When In diffusing interstitially in zinc-blende ZnS in No. 216 (path: the lowest for long-range travel, charge +1) is calculated with GGA-PBEsol (remark: a rival form or path lies close; not checked against measurements), the ΔP_min, lowest principal value of the transition-state elastic dipole tensor less the orientational average of the ground-state one (P > 0 for expansion) is -2.8 eV, the middle eigenvalue of ΔP = P_saddle − ⟨P_ground state⟩, with ⟨ ⟩ the average over orientations (positive for lattice expansion) is -2.7 eV and the maximum eigenvalue of the elastic dipole difference P_saddle − ⟨P_gs⟩, with ⟨ ⟩ the average over orientations (positive = expansive) is 11.6 eV.
When Pd diffusing interstitially in Si2N2O in No. 36 (path: the lowest for long-range travel along one line, charge +1) is calculated with r²SCAN (remark: a rival form or path lies close; the supercell may bias an open shell's anisotropy; not checked against measurements), the ΔP_min, lowest principal value of the transition-state elastic dipole tensor less the orientational average of the ground-state one (P > 0 for expansion) is 1.9 eV, the middle eigenvalue of ΔP = P_saddle − ⟨P_ground state⟩, with ⟨ ⟩ the average over orientations (positive for lattice expansion) is 2.9 eV and the maximum eigenvalue of the elastic dipole difference P_saddle − ⟨P_gs⟩, with ⟨ ⟩ the average over orientations (positive = expansive) is 8.1 eV.
We ran HSE on Co diffusing interstitially in cubic BN (path: the lowest for long-range travel, charge +1) (remark: a rival form or path lies close; not checked against measurements) and found that its ΔP_min, lowest principal value of the transition-state elastic dipole tensor less the orientational average of the ground-state one (P > 0 for expansion) is -14.5 eV, its middle eigenvalue of ΔP = P_saddle − ⟨P_ground state⟩, with ⟨ ⟩ the average over orientations (positive for lattice expansion) is 10.4 eV and its maximum eigenvalue of the elastic dipole difference P_saddle − ⟨P_gs⟩, with ⟨ ⟩ the average over orientations (positive = expansive) is 22.1 eV.
When S diffusing interstitially in zinc-blende InP in No. 216 (path: the lowest for long-range travel, charge 0) is calculated with r²SCAN (remark: this method missed its lab check), the ΔP_min, lowest principal value of the transition-state elastic dipole tensor less the orientational average of the ground-state one (P > 0 for expansion) is -3.4 eV, the middle eigenvalue of ΔP = P_saddle − ⟨P_ground state⟩, with ⟨ ⟩ the average over orientations (positive for lattice expansion) is 3.0 eV and the maximum eigenvalue of the elastic dipole difference P_saddle − ⟨P_gs⟩, with ⟨ ⟩ the average over orientations (positive = expansive) is 3.7 eV.
When V migration by the interstitial mechanism in CuAu-I ordered InGaAs2 in P-4m2 (an ordered alloy, path: the lowest for long-range travel within one plane, charge +2) is calculated with GGA-PBEsol (remark: an unconfirmed saddle; not checked against measurements), the ΔP_min, lowest principal value of the transition-state elastic dipole tensor less the orientational average of the ground-state one (P > 0 for expansion) is 3.3 eV, the middle eigenvalue of ΔP = P_saddle − ⟨P_ground state⟩, with ⟨ ⟩ the average over orientations (positive for lattice expansion) is 5.1 eV and the maximum eigenvalue of the elastic dipole difference P_saddle − ⟨P_gs⟩, with ⟨ ⟩ the average over orientations (positive = expansive) is 6.6 eV.
We ran GGA-PBEsol on Co diffusing interstitially in rutile GeO2 (path: the lowest for long-range travel along one line, charge +3) (remark: a change of spin could lower the barrier; a rival form or path lies close; not checked against measurements) and found that its ΔP_min, lowest principal value of the transition-state elastic dipole tensor less the orientational average of the ground-state one (P > 0 for expansion) is -19.5 eV, its middle eigenvalue of ΔP = P_saddle − ⟨P_ground state⟩, with ⟨ ⟩ the average over orientations (positive for lattice expansion) is 5.4 eV and its maximum eigenvalue of the elastic dipole difference P_saddle − ⟨P_gs⟩, with ⟨ ⟩ the average over orientations (positive = expansive) is 29.2 eV.
When vacancy-assisted diffusion of substitutional S on O sites in theta-Al2O3 (path: the lowest for long-range travel along one line, charge +2) is calculated with r²SCAN (remark: a rival form or path lies close; not checked against measurements), the ΔP_min, lowest principal value of the transition-state elastic dipole tensor less the orientational average of the ground-state one (P > 0 for expansion) is -21.0 eV, the middle eigenvalue of ΔP = P_saddle − ⟨P_ground state⟩, with ⟨ ⟩ the average over orientations (positive for lattice expansion) is 4.3 eV and the maximum eigenvalue of the elastic dipole difference P_saddle − ⟨P_gs⟩, with ⟨ ⟩ the average over orientations (positive = expansive) is 7.4 eV.